Computed values

## C (Fd-3m), interstitial N atom, neutral, 1 unpaired electron
r2SCAN results
d$_{NN}$(N–C): 1.27 Å
radial force constant of the shortest N–C pair: 65.3 eV/Å²
interatomic distance r(N–C) to the 2nd through 3rd closest C atoms: 1.38 Å
k$_{stretch}$(N–C) for the 2nd–3rd closest C atoms to N: 29.6 eV/Å²